InGaZnO4 quenched into the amorphous state at 3 K ps⁻¹, In atom (bonded to 6 O; to 7 O without the defect; 2.24 Å from the defect) at an O vacancy (charge +2; the missing O was bonded to 3 In and 1 Zn; nearest metals In at 2.2 Å, In at 2.3 Å, In at 2.6 Å, Zn at 2.7 Å and Ga at 3.1 Å)
functional: LAK on r2SCAN geometries
remark: such values missed their lab check, which had only other elements; a learned potential made the glass
QCC C_Q for In-115: 146 MHz